{"formula": "CsRbSiTe3", "sg": "C2/m", "xc": "r2SCAN+rVV10", "E_hull [meV atom⁻¹]": 6, "cohesive energy [eV atom⁻¹]": 3.14, "mass per unit volume [g/cm3]": 4.16, "ΔHf (incl. SOC) [eV atom⁻¹]": -0.814}